Calculated properties

Hf3Ti2NbCoSb2 (Amm2, orthorhombic) was studied in optB88-vdW, where its volume equals 19.3 Å³/atom.
A (11-20) slab of NaLuSe2 (R-3m, rhombohedral) (10.0 Å thick film) was studied in r2SCAN, where its electron affinity equals 2.86 eV.
A (001) slab of La4YSe5 (I4/m, tetragonal) (9.0 Å thick film) was studied in SevenNet-l3i5 (machine-learned potential), where its surface energy equals 0.37 J/m2.
N substituting for O (5-fold site) in CsIO3 (Pmn21) (1 in 18) was studied in r2SCAN+rVV10, where its net spin moment of the cell equals 1 μB and its largest spin moment on one atom equals 0.686 μB.